Q: What does a mean-field microkinetic model on rev-vdW-DF2 (worse than guessing on published processes) give for thermal ALD of Mo on Mo(110) from MoO2I2, then CH3CH2I, then H2 (doses: 10 Pa for 2 s then 100 Pa for 10 s then 100 Pa for 10 s, with 5 s purges) (remark: this model missed its lab check; saturation is unsure, as dense layers rebuild the surface; no growth of Mo, with solid MoO2 favoured; that may be false, as this functional puts deposition too far uphill)?
A: The net Mo growth per cycle (400 °C) is 0.00 atoms/nm².

Task: estimate the a mean-field microkinetic model on rev-vdW-DF2 (worse than guessing on published processes) result for thermal atomic layer deposition of Mo3Si from Mo(PF3)6 followed by SiH4 on the Si-terminated Mo3Si(110) surface (doses: 10 Pa for 2 s then 100 Pa for 10 s, with 5 s purges) (remark: this model missed its lab check; no growth of Mo3Si; that may be false, as this functional puts deposition too far uphill).
Answer: net Mo growth per cycle (100 °C) 0.00 atoms/nm², net Si growth per cycle (100 °C) 0.00 atoms/nm², net Mo growth per cycle (200 °C) 0.00 atoms/nm², net Si growth per cycle (200 °C) 0.00 atoms/nm², net Mo growth per cycle (300 °C) 0.00 atoms/nm² and net Si growth per cycle (300 °C) 0.00 atoms/nm²